First-principles data

Nb2SnSSe5 (P3m1)
functional: DFT-r2SCAN
density of states within about 0.2 eV of the Fermi level: 0.509 states/eV per atom

ZnAu2GeS2Se2 (Fmm2)
functional: DFT-PBEsol
density of states within about 0.2 eV of the Fermi level: 0.081 states/eV per atom

AlTi5ZrSb2 (Amm2)
functional: DFT (LDA)
density of states within about 0.2 eV of the Fermi level: 0.485 states/eV per atom

ZnPd (Pmmn)
functional: SCAN+rVV10
density of states within about 0.2 eV of the Fermi level: 0.301 states/eV per atom
mean Fermi velocity: 8.829 10⁵ m/s

InPt2 (P63/mmc)
functional: LDA (VWN)
density of states within about 0.2 eV of the Fermi level: 0.312 states/eV per atom

TiPtSe2Te2 (P3m1)
functional: MS-B86bl
density of states within about 0.2 eV of the Fermi level: 0.299 states/eV per atom

Co2Si (Fm-3m)
functional: DFT-r2SCAN
density of states within about 0.2 eV of the Fermi level: 1.255 states/eV per atom
mean Fermi velocity: 3.094 10⁵ m/s
spin polarisation near the Fermi level: -58.08 %
shear modulus (Hill average): 45.88 GPa
Young's modulus (Hill average): 126.8 GPa
largest spin moment on one atom: 0.491 μB
observed: Co2Si (Pnma): Young's modulus = 150 GPa

Ti (P6/mmm), under +3.6% shear between [11-20] and [1-100]
functional: rVV10
density of states within about 0.2 eV of the Fermi level: 1.040 states/eV per atom
mean Fermi velocity: 2.124 10⁵ m/s

SnIr7 (Fm-3m), +2.4% axial strain along [110] at fixed cross-section
functional: MVS
density of states within about 0.2 eV of the Fermi level: 0.676 states/eV per atom

Ag2Al5 (C2/m)
functional: DFT-HSE06
density of states within about 0.2 eV of the Fermi level: 0.289 states/eV per atom

Ta3C2 (Cmcm)
functional: optPBE-vdW
density of states within about 0.2 eV of the Fermi level: 0.387 states/eV per atom

TaSe2 (R-3m)
functional: vdW-DF2
density of states within about 0.2 eV of the Fermi level: 0.731 states/eV per atom
mean Fermi velocity: 3.725 10⁵ m/s

Au4MgCa (F-43m)
functional: WC
density of states within about 0.2 eV of the Fermi level: 0.540 states/eV per atom

Al4Ti (I4/m)
functional: DFT (LDA)
density of states within about 0.2 eV of the Fermi level: 0.633 states/eV per atom

Co2NbMg (Fm-3m)
functional: MS1
density of states within about 0.2 eV of the Fermi level: 0.481 states/eV per atom
mean Fermi velocity: 3.652 10⁵ m/s
spin polarisation near the Fermi level: 47.25 %
largest spin moment on one atom: 0.931 μB

B2 PdCu (Pm-3m)
functional: WC
density of states within about 0.2 eV of the Fermi level: 1.006 states/eV per atom
mean Fermi velocity: 2.992 10⁵ m/s